Calculated properties

With DFT-r2SCAN, we obtain for CaFeC2 (Cc) a magnetic moment per atom of 0.00 μB per atom.